DFT results

We ran Boltzmann equation in PET-MAD, on a structure that the potential relaxed and DFT didn't on Sr$_4$CdSe$_5$ in I4 (temperature: 300) and found that its κ$_C$/(κ$_P$ + κ$_C$) at 300 K (phonon BTE, ML potential) is 19 %, its τ$_{4ph}$⁻¹/τ$_{tot}$⁻¹ for heat-carrying phonons at T = 300 K (machine-learned potential, Boltzmann equation) is 15 % and its Λ$_{50}$ at 300 K (phonon BTE, MLIP) is 9.5 nm.
When fergusonite YNbO4 in C2/c (temperature: 300) is calculated with Boltzmann equation in PET-MAD, on a structure that the potential relaxed and DFT didn't, the κ$_C$/(κ$_P$ + κ$_C$) at 300 K (phonon BTE, ML potential) is 11 %, the τ$_{4ph}$⁻¹/τ$_{tot}$⁻¹ for heat-carrying phonons at T = 300 K (machine-learned potential, Boltzmann equation) is 6 % and the Λ$_{50}$ at 300 K (phonon BTE, MLIP) is 11.1 nm.
When Cs$_2$GeAs$_2$ in Ibam (temperature: 300) is calculated with Boltzmann equation in PET-MAD, on a structure that the potential relaxed and DFT didn't, the κ$_C$/(κ$_P$ + κ$_C$) at 300 K (phonon BTE, ML potential) is 10 %, the τ$_{4ph}$⁻¹/τ$_{tot}$⁻¹ for heat-carrying phonons at T = 300 K (machine-learned potential, Boltzmann equation) is 9 % and the Λ$_{50}$ at 300 K (phonon BTE, MLIP) is 5.5 nm.
We ran Boltzmann equation in PET-MAD, on a structure that the potential relaxed and DFT didn't on RbRhO$_2$ in R$\bar{3}$m (temperature: 300) and found that its κ$_C$/(κ$_P$ + κ$_C$) at 300 K (phonon BTE, ML potential) is 1 %, its τ$_{4ph}$⁻¹/τ$_{tot}$⁻¹ for heat-carrying phonons at T = 300 K (machine-learned potential, Boltzmann equation) is 17 % and its Λ$_{50}$ at 300 K (phonon BTE, MLIP) is 39.4 nm.
When AcPO$_4$ in P2$_1$/c (temperature: 300) is calculated with Boltzmann equation in PET-MAD, on a structure that the potential relaxed and DFT didn't, the κ$_C$/(κ$_P$ + κ$_C$) at 300 K (phonon BTE, ML potential) is 10 %, the τ$_{4ph}$⁻¹/τ$_{tot}$⁻¹ for heat-carrying phonons at T = 300 K (machine-learned potential, Boltzmann equation) is 9 % and the Λ$_{50}$ at 300 K (phonon BTE, MLIP) is 18.4 nm.
We ran Boltzmann equation in PET-MAD, on a structure that the potential relaxed and DFT didn't on Na$_3$Bi$_5$In$_4$O$_{18}$ in P3 (temperature: 300) and found that its κ$_C$/(κ$_P$ + κ$_C$) at 300 K (phonon BTE, ML potential) is 54 %, its τ$_{4ph}$⁻¹/τ$_{tot}$⁻¹ for heat-carrying phonons at T = 300 K (machine-learned potential, Boltzmann equation) is 21 % and its Λ$_{50}$ at 300 K (phonon BTE, MLIP) is 7.0 nm.
We ran Boltzmann equation in PET-OMat, on a structure that the potential relaxed and DFT didn't on sodium monouranate in Pbam (temperature: 300) and found that its κ$_C$/(κ$_P$ + κ$_C$) at 300 K (phonon BTE, ML potential) is 10 %, its τ$_{4ph}$⁻¹/τ$_{tot}$⁻¹ for heat-carrying phonons at T = 300 K (machine-learned potential, Boltzmann equation) is 15 % and its Λ$_{50}$ at 300 K (phonon BTE, MLIP) is 5.6 nm.
When silver tantalate in R$\bar{3}$c (temperature: 300) is calculated with Boltzmann equation in PET-OMAD, on a structure that the potential relaxed and DFT didn't, the κ$_C$/(κ$_P$ + κ$_C$) at 300 K (phonon BTE, ML potential) is 15 %, the τ$_{4ph}$⁻¹/τ$_{tot}$⁻¹ for heat-carrying phonons at T = 300 K (machine-learned potential, Boltzmann equation) is 18 % and the Λ$_{50}$ at 300 K (phonon BTE, MLIP) is 5.2 nm.
When LaLuP$_2$O$_8$ in Pc (temperature: 300) is calculated with Boltzmann equation in PET-OMat, on a structure that the potential relaxed and DFT didn't, the κ$_C$/(κ$_P$ + κ$_C$) at 300 K (phonon BTE, ML potential) is 20 %, the τ$_{4ph}$⁻¹/τ$_{tot}$⁻¹ for heat-carrying phonons at T = 300 K (machine-learned potential, Boltzmann equation) is 4 %, the Λ$_{50}$ at 300 K (phonon BTE, MLIP) is 13.7 nm, the a-axis lattice thermal conductivity at 300 K (BTE, machine-learned potential) is 1.76 W/m·K, the BTE-calculated LTC along the b axis at 300 K using a machine-learning force field (MLFF) is 1.75 W/m·K and the c-axis lattice thermal conductivity at 300 K from the Boltzmann transport equation with a machine-learned potential is 2.14 W/m·K.
We ran Boltzmann equation in PET-MAD, on a structure that the potential relaxed and DFT didn't on Na$_2$SrHgAs$_2$ in Pmc2$_1$ (temperature: 300) and found that its κ$_C$/(κ$_P$ + κ$_C$) at 300 K (phonon BTE, ML potential) is 37 %, its τ$_{4ph}$⁻¹/τ$_{tot}$⁻¹ for heat-carrying phonons at T = 300 K (machine-learned potential, Boltzmann equation) is 18 % and its Λ$_{50}$ at 300 K (phonon BTE, MLIP) is 3.7 nm.
We ran Boltzmann equation in PET-OMat, on a structure that the potential relaxed and DFT didn't on hexagonal Ag1 Ba1 Cl6 La1 in P-6, #174 (temperature: 300) and found that its κ$_C$/(κ$_P$ + κ$_C$) at 300 K (phonon BTE, ML potential) is 26 %, its τ$_{4ph}$⁻¹/τ$_{tot}$⁻¹ for heat-carrying phonons at T = 300 K (machine-learned potential, Boltzmann equation) is 11 % and its Λ$_{50}$ at 300 K (phonon BTE, MLIP) is 7.1 nm.
When Cu2O in Pn-3m (temperature: 300) is calculated with Boltzmann equation in PET-MAD, on a structure that the potential relaxed and DFT didn't, the κ$_C$/(κ$_P$ + κ$_C$) at 300 K (phonon BTE, ML potential) is 6 %, the τ$_{4ph}$⁻¹/τ$_{tot}$⁻¹ for heat-carrying phonons at T = 300 K (machine-learned potential, Boltzmann equation) is 32 % and the Λ$_{50}$ at 300 K (phonon BTE, MLIP) is 6.3 nm.
We ran Boltzmann equation in PET-MAD, on a structure that the potential relaxed and DFT didn't on Cu$_2$AlRhO$_4$ in P2/m (temperature: 300) and found that its κ$_C$/(κ$_P$ + κ$_C$) at 300 K (phonon BTE, ML potential) is 0.0 %, its τ$_{4ph}$⁻¹/τ$_{tot}$⁻¹ for heat-carrying phonons at T = 300 K (machine-learned potential, Boltzmann equation) is 11 % and its Λ$_{50}$ at 300 K (phonon BTE, MLIP) is 90.8 nm.
When La$_2$CeO$_5$ in Imm2 (temperature: 300) is calculated with Boltzmann equation in PET-OMat, on a structure that the potential relaxed and DFT didn't, the κ$_C$/(κ$_P$ + κ$_C$) at 300 K (phonon BTE, ML potential) is 10 %, the τ$_{4ph}$⁻¹/τ$_{tot}$⁻¹ for heat-carrying phonons at T = 300 K (machine-learned potential, Boltzmann equation) is 5 % and the Λ$_{50}$ at 300 K (phonon BTE, MLIP) is 19.3 nm.
We ran Boltzmann equation in PET-MAD, on a structure that the potential relaxed and DFT didn't on AgPaO$_3$ in R$\bar{3}$c (temperature: 300) and found that its κ$_C$/(κ$_P$ + κ$_C$) at 300 K (phonon BTE, ML potential) is 8 %, its τ$_{4ph}$⁻¹/τ$_{tot}$⁻¹ for heat-carrying phonons at T = 300 K (machine-learned potential, Boltzmann equation) is 12 % and its Λ$_{50}$ at 300 K (phonon BTE, MLIP) is 7.3 nm.
We ran Boltzmann equation in PET-MAD, on a structure that the potential relaxed and DFT didn't on CuCoO$_2$ delafossite (temperature: 300) and found that its κ$_C$/(κ$_P$ + κ$_C$) at 300 K (phonon BTE, ML potential) is 0.0 %, its τ$_{4ph}$⁻¹/τ$_{tot}$⁻¹ for heat-carrying phonons at T = 300 K (machine-learned potential, Boltzmann equation) is 10 % and its Λ$_{50}$ at 300 K (phonon BTE, MLIP) is 141.6 nm.